First-principles data

## SiSn in P-6m2, at 1 GPa
r²SCAN+D3(BJ) results
V/N: 26.4 Å³/atom

## Nb$_2$SiP in P4mm
PET-OMat-S (machine-learned potential) results
V/N: 15.9 Å³/atom

## V$_2$Al in Cmcm
HSE06 results
heat of formation: -0.24 eV atom⁻¹

## Sc$_4$S in R$\bar{3}$m, at 1 gigapascals
GGA-PBEsol results
remark: without LO-TO splitting
highest phonon wavenumber at q = 0 (without LO–TO splitting): 367 cm-1